DFT results

La3Mg3Ni2Ag [P-62m], (30-31) surface, no spin by GGA-PBEsol => work function 3.17 eV
alpha-MnAs [P63/mmc], (10-10) surface, sites: 1 by RPA, on RPBE's structures => ΔE_H* (RPA) 0.01 eV, RPA adsorption energy of CO 0.06 eV, adsorption energy difference (H minus CO) in the random phase approximation -0.05 eV
PbLa6O4(PO4)4 [P-1, triclinic] by r²SCAN => cell volume per atom 14.1 Å3/atom
GaTaO4 [Pbcn, orthorhombic] by r²SCAN => calculated density 8.26 g cm⁻³, signed distance to the hull of all other phases (positive above) 18 meV per atom, E_coh per atom 6.36 eV per atom
Co3Ni4ZnGa4 [P3m1, trigonal] by r²SCAN (remark: the magnetic order is undecided) => site magnetic moment (max.) 2.15 μ_B, magnetization 0.43 T, absolute value of the spin polarization at E_F 30 %, min(E_non-FM) − E_FM 1 meV per magnetic atom
Fe6CuAlC [F-43m, cubic] by r²SCAN => ΔE_f 0.06 eV per atom
(010) HfMoO5 surface [C2/c, monoclinic] by r²SCAN => surface formation energy 0.57 J/m2
SnP2O7 [P63/m], (10-10) surface by r²SCAN+rVV10 => semilocal IP 8.76 eV, semilocal EA 3.60 eV
(20-1) Zr8C5O4 surface [C2/m, monoclinic] by r²SCAN => work function 2.99 eV
(0001) GaHfO3 surface [P-31m, trigonal] by r²SCAN => surface formation energy 1.19 J/m2
ordered Ga0.5Al0.5N [Pna21, orthorhombic], substitutional C impurity at the N site by the study of a defect (r²SCAN+rVV10, along one configuration coordinate) => room-temperature linewidth of the acceptor emission band 0.52 eV, Huang-Rhys factor of the defect 7.9
(10-13) ScTaFe4 surface [P-6m2, hexagonal] by r²SCAN => surface formation energy 2.50 J/m2
Pt5Ge2 [C2/c] by r²SCAN => calculated density 16.40 g cm⁻³, signed distance to the hull of all other phases (positive above) 3 meV per atom, E_coh per atom 5.53 eV per atom, D(E_F) 0.47 per eV per atom
LiNiVO4 [P4122, tetragonal], gap: HSE06, wavelength: 589, thickness: 500 by r²SCAN+U with independent particles and HSE06's gap => spread in the absorption edge across light polarizations 0.06 eV, absorption coefficient at 589 nm 0.00 per μm, theoretical maximum solar cell efficiency for a film 500 nm thick 0.1 %, IPA optical dielectric constant 4.74, Abbe value 20.0
Fe2Si4O11 [P-1, triclinic], element: O by r²SCAN+U => O vacancy formation energy E_vac at the surface 6.32 eV
BaLa7As6SeS [Pmmm, orthorhombic] by r²SCAN+rVV10 => magnetic moment per atom 0.00 Bohr magnetons per atom